crystal, symmetry, case, functional, result
hexagonal Cr3Tc2C4, #194, -, DFT (r2SCAN), "line resistivity at 8 nm linewidth and 300 K (square cross-section, r2SCAN with any spin-orbit coupling correction) 16.3 uOhm cm; electron Drude lifetime τ_D at room temperature from r2SCAN, with spin–orbit correction if any 19.4 fs; phonon contribution to the resistivity at 77 K from Ziman's formula with the r2SCAN functional and any spin-orbit coupling (SOC) correction 0.55 uOhm cm; ħω_p (r2SCAN, incl. any SOC correction) 4.39 eV; temperature coefficient of resistivity (TCR) due to electron-phonon scattering at room temperature 0.507 % per K; resistivity anisotropy ρ_max/ρ_min (r2SCAN, with any spin-orbit correction) 1.14"
hexagonal AlTi4N3, #194, spin-orbit: if heavy, DFT (r2SCAN), "line resistivity at 8 nm linewidth and 300 K (square cross-section, r2SCAN with any spin-orbit coupling correction) 98.8 uOhm cm"
trigonal Zr7Al4C10, #164, spin-orbit: if heavy, DFT (r2SCAN), "line resistivity at 8 nm linewidth and 300 K (square cross-section, r2SCAN with any spin-orbit coupling correction) 51.7 uOhm cm"
orthorhombic nickel diphosphide, #58, spin-orbit: if heavy, DFT (r2SCAN), "line resistivity at 8 nm linewidth and 300 K (square cross-section, r2SCAN with any spin-orbit coupling correction) 46.2 uOhm cm"
Zr4C3, C2/c, spin-orbit: if heavy, DFT (r2SCAN), "line resistivity at 8 nm linewidth and 300 K (square cross-section, r2SCAN with any spin-orbit coupling correction) 44.6 uOhm cm"
Mg2NiZnGe2, P-4m2, spin-orbit: if heavy, DFT (r2SCAN), "line resistivity at 8 nm linewidth and 300 K (square cross-section, r2SCAN with any spin-orbit coupling correction) 24.3 uOhm cm"
LiNi2Be, Fm-3m, spin-orbit: if heavy, DFT (r2SCAN), "line resistivity at 8 nm linewidth and 300 K (square cross-section, r2SCAN with any spin-orbit coupling correction) 18.9 uOhm cm"
tetragonal MgCd, #123, spin-orbit: if heavy, DFT (r2SCAN), "line resistivity at 8 nm linewidth and 300 K (square cross-section, r2SCAN with any spin-orbit coupling correction) 13.7 uOhm cm"